At the LAK on r²SCAN geometries level, a Ga atom (bonded to 4 O at 1.84 to 1.87 Å) in low-density non-crystalline InGaZnO<sub>4</sub> (mass density 5.53 g/cm³) (quenched structure 2, no defects) (remark: such values missed their lab check; a learned potential made the glass) shows a ⁷¹Ga quadrupole coupling C_Q (eQV_zz/h) of -10.1 MHz.